Calculated properties

Task: estimate the rev-vdW-DF2//r2SCAN+rVV10 result for 4H-SiC(000-1):H (one H per top C atom) following adsorption of 2.0 HCl per square nanometre (simulation cell with a 0.98 nm² cross-section parallel to the surface) (remark: a rebuilt layer, which a real surface needn't reach; on the hexagonally stacked one of this polytype's two terraces; r2SCAN+rVV10 missed its lab check on level shifts).
Answer: modification-induced vacuum level shift, measured against the potential deep inside the slab 1.27 eV